Computed values

| formula | symmetry | system | functional | density of states N(E) averaged over approximately EF ± 0.4 eV [states/eV per atom] |
|---|---|---|---|---|
| Ca2Ag5Zn2 | P4/mmm | gold-for-zinc substitution (AuZn), 1 out of 8 | DFT-HSE06 | 0.336 |
| Sc4Ir2Au | R-3m | magnesium-for-scandium substitution (MgSc) (11-fold site), 1 out of 16 | DFT (LDA) | 0.586 |